At the harmonic transition-state theory on r2SCAN+rVV10//rev-vdW-DF2 level, the reaction Si2H6* → 2 SiH3* on Rh(211) precovered with 1.7 hfac per nm² (1.78 nm² cell, hfac: hexafluoroacetylacetonate) (remark: the same calculation in rev-vdW-DF2 missed its lab check on clean surfaces' barriers; an adsorbed state may be short-lived; the layer has a lower arrangement that the search missed; the layer rearranges into a higher form than its reference, and a lower one may exist; the search may have missed a lower arrangement of the layer; the path may rise further; only an estimate, as no saddle converged; the slab's lower magnetic state isn't used) shows a common logarithm of the rate constant of the back reaction in s⁻¹ per site, at 300 °C and unit coverages of -33.7.

At the harmonic transition-state theory on RPBE//rev-vdW-DF2 level, RuCl2(CO)3* dissociation into RuCl2(CO)2* and CO* on Al-precovered Ru(0001) (13.8 Al/nm²) (surface cell area 1.02 nm²) (remark: an adsorbed state may be short-lived; it may split as it lands; the surface itself rearranges; only an estimate, as no saddle converged; may be too fast, as any rise to the separated fragments isn't counted) shows a log10 of the forward rate constant in s⁻¹ at 200 °C of 2.2, a log10 of the forward rate constant in s⁻¹ at 300 °C of 4.2 and a log10 of the forward rate constant in s⁻¹ at 400 °C of 5.6.

At the r2SCAN molecular dynamics level, one impact of a neutral 50 eV Ar atom on bare (100) face of Si$_{0.5}$Ge$_{0.5}$ reconstructed into a p(2×2) pattern of tilted dimers (along the surface normal, targeted 0.1 Å off the highest Si atom, path 0.10 Å from Si (0.9 Å deep) and 1.97 Å from Ge (3.1 Å deep), 0 K slab, depth zero at the host's highest atom, positive downward) (remark: one trajectory, not a mean) shows a potential energy change at 31.1 fs of 8.70 eV, a potential energy change at 55.5 fs of 17.77 eV, a potential energy change at 109.6 fs of 27.81 eV, a potential energy change at 160.9 fs of 28.56 eV, a potential energy change at 228.9 fs of 26.86 eV and a potential energy change at 288.9 fs of 23.24 eV.

According to binary-encounter-Bethe (BEB) theory on G0W0 levels//ωB97X-D3(BJ), gaseous WO2S (name: dioxosulfidotungsten) (remark: not checked against measurements) has a peak value of the total electron ionisation cross-section Q$_{ion}$ of 11.7 Å² and an electron energy at the ionization cross section maximum of 76 eV.

According to RPBE, an O vacancy near the interface of SiO$_{2}$ on the polar faces of 4H-SiC (5.6 Å into the amorphous SiO2 from interface 2, the C face, (000-1), of 4H-SiC against SiO2, total charge 0, reaction: Si-Si + H2O → Si-OH + H-Si) (remark: one path at one site in one model; an end point may not be fully relaxed; not checked against measurements) has an energy of the initial state with respect to the neutral site plus free H$_{2}$O of 0.46 eV, an E$_{TS}$ − E(site⁰) − E(H$_{2}$O, gas) of 2.71 eV and an E$_{FS}$ relative to neutral site + H$_{2}$O(g) of -0.33 eV.

At the DFT (r2SCAN) level, polar orthorhombic Hf$_{0.5}$Zr$_{0.5}$O$_{2}$ (space group Pca2_1) with 6.25% of the cations replaced by La and 6.25% by Ta ((001) film with ε$_{xx}$ = ε$_{yy}$ = -2% in the film plane, one Hf$_{14}$Zr$_{14}$La$_{2}$Ta$_{2}$O$_{64}$ SQS supercell, homogeneous reversal, former spacer layers carrying the polarization afterwards and former polar layers acting as spacers) (remark: the same calculation in r2SCAN+rVV10 missed its lab check; real films switch at far lower fields) shows a forward intrinsic coercive field (maximum-slope estimate from the switching path) of 12.0 MV/cm and an ideal coercive field from the steepest point of the switching energy profile, backward of 12.0 MV/cm.

At the rev-vdW-DF2//r2SCAN+rVV10 level, the reaction O-H* + O-GeH3* → (O)2GeH2* + H2 (later ligand exchange; following O-H* + Ge2H6 → O-GeH3* + GeH4; the grafted Ge is bonded to one O of the surface; GeH3 = germyl) on amorphous SiO2 with 4.1 OH per nm² (1.45 nm² cell) (remark: not checked against measurements; may be largely strain; one patch of a glass that a learned potential made) shows an E$_{rxn}$ to fully separated products of 0.42 eV, a surface reaction energy excluding product desorption of 0.34 eV and an E$_{des}$ (product) of 0.08 eV.

According to DFT (r2SCAN), Ga-site Sc at a c-type TSD in gallium(III) nitride (GaN) in No. 186 (b = [0001], line direction [0001], lowest-energy core found, one defect every 10.4 Å along the line) (remark: this method missed its lab check in Si) has a binding energy to the dislocation in charge state 0 (positive = attractive) of 0.91 eV.

At the binary-encounter-Bethe (BEB) theory on G0W0 levels//ωB97X-D3(BJ) level, gaseous GeCl(OMe) (name: chloro(methoxo)germanium) (remark: not checked against measurements) shows a Maxwellian-averaged ionization rate coefficient at an electron temperature of 2 eV of 2.7e-16 m³/s, a Maxwellian-averaged ionization rate coefficient at an electron temperature of 3 eV of 2.4e-15 m³/s, a Maxwellian-averaged ionization rate coefficient at an electron temperature of 5 eV of 1.6e-14 m³/s and a Maxwellian-averaged ionization rate coefficient at an electron temperature of 10 eV of 8.3e-14 m³/s.

According to optB88-vdW//rev-vdW-DF2, the reaction IrCl(CO)3* → IrCl(CO)2* + CO* on Al/Ir-terminated IrAl(110) precovered with 5.9 Cl per nm² (1.02 nm² cell) (remark: the same calculation in rev-vdW-DF2 missed its lab check on clean surfaces' barriers; the layer rearranges into a higher form than its reference, and a lower one may exist; an adsorbed state may be short-lived; the surface itself rearranges; further bonds break past the saddle) has an E$_{a}$ from the adsorbed reactant of 0.40 eV.

According to r2SCAN+rVV10, the removal of one surface atom as CoO(g) on initially adsorbate-free CoSi$_{2}$(111) with an outermost Si-Co-Si trilayer, bearing 12.8 adsorbed O atoms per nm² (in-plane supercell area: 1.10 nm2) (remark: not checked against measurements; a rebuilt layer, which a real surface needn't reach; an upper bound) has a removal energy of the most easily removed site found, with surface species providing any ligands of 9.43 eV.

At the r2SCAN+rVV10 level, a SnSe$_{2}$ monolayer capped by SnSSe (Se-Sn-S from the bottom), with the cap layer shifted 5/6 of the long in-plane cell diagonal from AbC CaB stacking (strain-matched to a common lattice, stacking letters run upward with anion sites capitalized, AbC AbC falls at 1/3) (remark: not checked against measurements) shows a ΔE$_{stack}$ vs. AbC AbC of 54.54 meV per unit cell, an interlayer separation measured between the facing planes of atoms of 3.604 Å and a change in electrostatic potential from the bottom vacuum to the top vacuum of -297.1 mV.

At the ωB97M-V//r2SCAN+rVV10 level, the ligand transfer F* + CH3COOH → CH3COO* + HF, which hands CH3COO to a top Zn atom (originally bonded to 4 F and 1 O) on fluorinated wurtzite ZnO(10-10) with 11.9 F/nm² (in-plane supercell area: 1.34 nm2) (remark: r2SCAN+rVV10 missed its lab check on barriers; a lower path may exist; the surface is metastable, as it has a lower form) shows an activation barrier relative to the adsorbed state of 0.60 eV, a ΔE$_{TS}$ (relative to the separated reactants) of -0.65 eV, an activation energy of the reverse reaction, measured from the adsorbed products of 0.12 eV and an E$_{a}$,overall (largest rise from any state to a later one, incl. desorption) of 0.92 eV.

At the RPBE//rev-vdW-DF2 level, the reaction AlFI2* → AlFI* + I* on Al-terminated NiAl(100) (remark: no saddle, as the path falls straight to the products; the top lies below the separated reactants or products) shows a peak energy of the proposed reaction pathway with respect to the adsorbed reactant of -0.05 eV and an energy of the highest point on the proposed path relative to the gas-phase reactant of -2.09 eV.

At the DFT-PBEsol level, Nb cluster with 3 atoms on Cu(100) (lowest total energy among the structures sampled, no cluster-surface reaction) (remark: the same calculation in r2SCAN+rVV10 missed its lab check; the program warned about an electronic state) shows a per-atom atomisation energy of the adsorbed cluster into gas-phase atoms, leaving the clean slab of 6.01 eV.

At the binary-encounter-Bethe (BEB) theory on G0W0 levels//ωB97X-D3(BJ) level, gaseous IrO2Br2 (name: dibromodioxoiridium) (remark: not checked against measurements) shows a peak value of the total electron ionisation cross-section Q$_{ion}$ of 16.0 Å² and an electron energy at the ionization cross section maximum of 76 eV.

At the HSE06 on r2SCAN geometries level, heavily doped SiGe (F-43m) with 3.12% substitution of Ge by O ([O] = 7.3×10²⁰ cm⁻³) (ordered alloy, periodic array of neutral dopants, at the undoped r2SCAN lattice, site symmetry mm2, no spin-orbit coupling) (remark: not checked against measurements; one dopant per cell can't show mixed charge states) shows a number of free carriers each dopant contributes to the host bands of 0.00.

At the DFT-PBEsol level, F sitting interstitially at the (011) twin boundary in TiSi$_{2}$ (C54 structure) (one impurity atom per 1.13 nm², a being the shortest cell edge and c the longest) (remark: not checked against measurements; the fracture surfaces are metastable; may depend strongly on the coverage) shows a Δ(2γ_int) per solute atom in the Rice-Wang model, solute in the as-cleaved position (negative = embrittling) of -3.61 eV.

At the HISS level, an O vacancy near the interface of amorphous La2O3 on amorphous HfO2 (5.2 Å into the amorphous HfO2 from interface 2, at a site bonded to 3 Hf) (remark: one site in one model; a metastable level in HSE06; includes a wider rearrangement of the stack; not converged with the cell's size; the same calculation in HSE06 missed its lab check) shows a (+1/0) charge transition level above the VBM of amorphous La$_{2}$O$_{3}$ of 3.90 eV.

At the HISS level, V_O defect in the interface region of GeO$_{2}$ on Ge(001) (2.1 Å into the amorphous GeO2 from interface 1, total charge 0, reaction: Ge-Ge + H2O → Ge-OH + H-Ge) (remark: one path at one site in one model; r2SCAN's zero-point terms may not suit the hybrids; not checked against measurements) shows an E$_{TS}$ − E(site⁰) − E(H$_{2}$O, gas) of 2.03 eV.

At the DD-PBE0 on HSE06 geometries level, a P-on-In antisite in indium(III) phosphide (InP) (charge +1, spin 1/2, about C3v symmetry, nucleus: In with 4 P at 2.56 Å, 6.46 Å from the atom with the most spin, mean of 3 alike) (remark: its structure isn't quite that of the measured centre; the isotropic part lacks core polarization) shows a Fermi contact hyperfine parameter a of ¹¹⁵In of 45.6 MHz and a b(¹¹⁵In) (A∥ = a + 2b) of 2.37 MHz.

At the r2SCAN+rVV10 level, interstitial Ar in greenockite (cadmium sulphide) shows a Bader charge of the Ar atom in charge state 0 of -0.09 e.

According to LAK on r2SCAN geometries, 4H-SiC (P63mc) with V on 2.78% of the C sites (1.3×10²¹ cm⁻³) (periodic array of neutral dopants, site beside 4 Si (hexagonal), at the undoped r2SCAN lattice, site symmetry m, no spin-orbit coupling) (remark: not checked against measurements; another form is close in energy, and other methods may prefer it) has a calculated mean energy of the second-lowest minority-spin V d level in the gap (above the valence band edge) of 1.93 eV, a calculated bottom of the second-lowest minority-spin V d level in the gap (above the valence band edge) of 1.86 eV, a calculated top of the second-lowest minority-spin V d level in the gap (above the valence band edge) of 1.99 eV, a filling of the second-lowest minority-spin V d level in the gap of 100 % and a share on V of the second-lowest minority-spin V d level in the gap of 59 %.

According to LAK with a full core hole on r2SCAN geometries, an O atom (neighbours Zn at 1.91 Å (which has 4 O), In at 2.08 Å (6 O), In at 2.13 Å (6 O)) in amorphous indium-zinc oxide (1:5 In:Zn) (non-defective cell, melt-quench realization 5, spectrum broadened by 1 eV, photon energies calibrated using the experimental ZnO peak) (remark: such values missed their lab check; a learned potential made the glass) has an O K-edge absorption onset at a cross section of 0.25 Mb of 531.48 eV, a center of gravity of the O K-edge absorption from 528 to 548 eV of 538.29 eV, an O K-edge NEXAFS peak position (1st of 3) of 533.1 eV, a hν at the 2nd of 3 O K-edge absorption maxima of 537.7 eV and an energy position of peak 3 of 3 in the O K-edge absorption spectrum of 543.8 eV.